First-principles data

orthorhombic Hf4ZnN2(023) slab [Cmcm, No. 63]
functional: r2SCAN
surface energy σ: 2.1 J/m2

hexagonal Hf9Mo4Si(11-20) slab [P6_3/mmc, No. 194]
functional: r2SCAN
surface energy σ: 2.3 J/m2

Hf3Fe8Ga [R3m], (10-11) surface
functional: r2SCAN
surface energy σ: 2.3 J/m2

orthorhombic Fe7Ni5(010) slab [Cmmm, No. 65]
functional: r2SCAN
surface energy σ: 2.4 J/m2

orthorhombic Ni2CrS4(121) slab [Imma, No. 74]
functional: r2SCAN
surface energy σ: 0.8 J/m2

rhombohedral Ta8Ir(10-10) slab [R-3, No. 148]
functional: r2SCAN
surface energy σ: 2.7 J/m2

trigonal Cs3LaV2O8(0001) slab [P-3m1, No. 164]
functional: r2SCAN
surface energy σ: 0.3 J/m2

cubic Mg3ZnTe4(100) slab [P-43m, No. 215]
functional: r²SCAN+rVV10
surface energy σ: 0.6 J/m2

orthorhombic Ru5PtGa6(100) slab [Immm, No. 71]
functional: RPBE
surface energy σ: 1.4 J/m2

tetragonal Cu2BeSnTe4(110) slab [I-4, No. 82]
functional: r2SCAN
remark: may be polar
surface energy σ: 0.4 J/m2

trigonal Sr9Pb3O2(10-10) slab [P-3m1, No. 164]
functional: r2SCAN
surface energy σ: 0.6 J/m2

cubic CrGa4(321) slab [Im-3m, No. 229], no spin
functional: r2SCAN
surface energy σ: 1.6 J/m2

tetragonal Tl2HgSnTe4(321) slab [I-42m, No. 121]
functional: r2SCAN
surface energy σ: 0.2 J/m2

Hg27SeS26 [F-43m], (110) surface
functional: r2SCAN
surface energy σ: 0.2 J/m2

Pt2Tl3 [R-3c], (11-20) surface
functional: r2SCAN
surface energy σ: 0.6 J/m2

orthorhombic Ni2O(PO4) [Pnma, No. 62], (001) slab
functional: r2SCAN
surface energy σ: 0.9 J/m2